Crystal	Space group	Theory	Result
Zn₂AgCsCl₆	C2/c, #15	r²SCAN+rVV10	nearest-neighbour Zn–Cl distance 2.21 angstrom; nearest-neighbour Ag–Cl distance 2.72 angstrom; nearest-neighbour Cs–Cl distance 3.40 angstrom
Ag₅La₂Cl₁₂	P1̄, #2	r²SCAN+rVV10	nearest-neighbour Ag–Cl distance 2.51 angstrom; nearest-neighbour La–Cl distance 2.77 angstrom
Nb₅Ge₃	P6₃/mcm, #193	r²SCAN	nearest-neighbour Nb–Ge distance 2.63 angstrom; closest Nb–Nb contact distance 2.65 angstrom
CdCu₂Yb₅	I4/mcm, #140	r²SCAN	closest Cu–Cu contact distance 2.57 angstrom; nearest-neighbour Yb–Cu distance 2.95 angstrom; nearest-neighbour Yb–Cd distance 3.26 angstrom
GaTa₅	Cmmm, #65	r²SCAN	closest Ta–Ta contact distance 2.79 angstrom; nearest-neighbour Ta–Ga distance 2.83 angstrom
Zn₆CuV	Amm2, #38	r²SCAN	closest Zn–Zn contact distance 2.59 angstrom; nearest-neighbour Cu–Zn distance 2.60 angstrom; nearest-neighbour V–Zn distance 2.63 angstrom
Tl3TmBi2Te6	C2/m	r²SCAN+rVV10	nearest-neighbour Tm–Te distance 3.06 angstrom; nearest-neighbour Bi–Te distance 3.14 angstrom; nearest-neighbour Tl–Te distance 3.38 angstrom
Sn₂RhBa₆	P2₁/c, #14	r²SCAN	nearest-neighbour Ba–Rh distance 2.97 angstrom; nearest-neighbour Ba–Sn distance 3.52 angstrom
GaAg₂Sr	P6₃/mmc, #194	r²SCAN	nearest-neighbour Ag–Ga distance 2.70 angstrom; nearest-neighbour Sr–Ag distance 3.24 angstrom
Mg2Rh5GeSi2	P4/mbm	r²SCAN	nearest-neighbour Rh–Si distance 2.34 angstrom; nearest-neighbour Rh–Ge distance 2.62 angstrom; nearest-neighbour Mg–Si distance 2.66 angstrom
HgSr₂O₂I₂	C2/m, #12	r²SCAN+rVV10	nearest-neighbour Hg–O distance 2.02 angstrom; nearest-neighbour Sr–O distance 2.44 angstrom; nearest-neighbour Hg–I distance 3.42 angstrom
Ag3Au8Al2	P2/m	r²SCAN	nearest-neighbour Au–Al distance 2.58 angstrom; nearest-neighbour Ag–Au distance 2.81 angstrom
AlPd₆Sr₂Si	C2/m, #12	r²SCAN	nearest-neighbour Pd–Si distance 2.37 angstrom; nearest-neighbour Pd–Al distance 2.50 angstrom; nearest-neighbour Sr–Pd distance 3.14 angstrom
Ag₃NiLa₄	Pmm2, #25	r²SCAN	nearest-neighbour La–Ni distance 2.89 angstrom; nearest-neighbour Ni–Ag distance 2.93 angstrom; closest Ag–Ag contact distance 2.95 angstrom; nearest-neighbour La–Ag distance 3.09 angstrom
CsOH·2H₂O	Pca2₁, #29	r²SCAN	nearest-neighbour O–H distance 0.97 angstrom; nearest-neighbour Cs–O distance 3.00 angstrom
CaSrNa₂F₈	Imm2, #44	r²SCAN	nearest-neighbour Ca–F distance 2.33 angstrom; nearest-neighbour Na–F distance 2.38 angstrom; nearest-neighbour Sr–F distance 2.45 angstrom